Compound; Symmetry; Case; Theory; Result
Ga2SeS; R3m; +0.5% uniaxial strain along [1-100]; rVV10; "strain energy 0.158 meV/atom; uniaxial stress (+ tensile, − compressive) 0.421 GPa"
MoKCs2BrF5; #107; biaxial ε_∥ = -1.5%, (001) plane; PBEsol; min. optical phonon freq. at Γ (imag. as negative) 52.68 cm⁻¹